{"formula": "beta-Si3N4", "sg": "P6_3/m", "case": "complex formed by Si on the N site and the H interstitial, charge -1, spin 1/2, on the N site with 3 Si at a mean 1.74 Å, about C1 symmetry, nucleus: N with 3 Si at 1.71 to 1.77 Å, 3.26 Å from the atom with the most spin", "xc": "HSE06", "remark": "this charge is never the stable one", "isotropic hyperfine parameter A_iso of ¹⁴N [MHz]": 14.3, "axial part b of the ¹⁴N hyperfine interaction (A∥ = a_iso + 2b) [MHz]": 1.19, "e²Qq/h (¹⁴N) [MHz]": -2.12, "η": 0.30, "Voronoi atomic spin population ρ [electrons]": 0.032, "PAW-sphere s spin population of the atom [electrons]": 0.005}